With r2SCAN meta-GGA, we obtain for Pa2USb2N3 (P4/nmm) a formation enthalpy of -1.50 eV per atom.
Calculations on BaRu2Ge2 (I4/mmm) (NM calculation) with r2SCAN meta-GGA yield a formation enthalpy of -0.51 eV per atom.
With HSEsol, we obtain for KNaAl2S4 (I422) a formation enthalpy of -1.35 eV per atom.
Calculations on LuScZrO5 (Cc) with r2SCAN meta-GGA yield a formation enthalpy of -3.75 eV per atom.
With r2SCAN+rVV10, we obtain for NaEu2InS4 (I-42m) a formation enthalpy of -1.66 eV per atom.
With r2SCAN+rVV10, we obtain for BiMgO2Cl (P2_1/m) a formation enthalpy of -2.02 eV per atom.
With r2SCAN meta-GGA, we obtain for Mn2RuPt (Fm-3m) a formation enthalpy of -0.38 eV per atom.
Calculations on AgZn2BS4 (I-4) with r2SCAN meta-GGA yield a formation enthalpy of -0.60 eV per atom.
With r2SCAN+D4, we obtain for bismuth bromide (Cmcm) a formation enthalpy of -0.79 eV per atom. When BiBr3 (P21/c) is measured, the formation enthalpy is -276.1 kJ/mol (298 K).
Calculations on Cs2Ba(O2)2 (Ibam) with r2SCAN meta-GGA yield a formation enthalpy of -1.54 eV per atom.
With r2SCAN+rVV10, we obtain for UNF2 (Cmcm) a formation enthalpy of -3.01 eV per atom.
With r2SCANh, we obtain for CsAgCoF6 (C2/c) a formation enthalpy of -2.22 eV per atom.
With r2SCAN+U+rVV10, we obtain for LiTl2FeCl6 (P-3m1) a formation enthalpy of -1.33 eV per atom.
Calculations on ThMnCuGe2 (P4/nmm) with r2SCAN meta-GGA yield a formation enthalpy of -0.52 eV per atom.
With r2SCAN+U+rVV10, we obtain for MgCrO3 (Pc) a formation enthalpy of -2.41 eV per atom.
Calculations on IrVO4 (P-42_1m) with GGA-PBE yield a formation enthalpy of -1.57 eV per atom.